* RhCuAl2 (space group P63mc): r2SCAN meta-GGA bulk resistivity at room temperature 11.5 μΩ cm
* PdZnIn4 (space group P4/mmm): GGA-PBEsol bulk resistivity at room temperature 8.0 μΩ cm